Crystal, Symmetry, System, Functional, Birefringence at 589 nm
Ca2SbI, #166, "gap: own, wavelength: 589, thickness: 500", r2SCAN+rVV10, 0.212